We ran ωB97M-V/SMD//B3LYP-D4 with no outer waters on [Fe(C3H5O3)(H2O)4]2+ in water (octahedral, sextet, ligand bound by 1 alcohol O and 1 carboxyl O, protonated at carboxyl O; ligand, in any protonation state: L-lactate) and found that its HOMO energy is -10.683 eV, its lowest virtual orbital energy εL (possibly a diffuse state) is -1.564 eV, its implicit-solvent free energy of solvation is -890.6 kJ mol⁻¹ and its dipole moment (origin at the center of mass) is 13.60 D.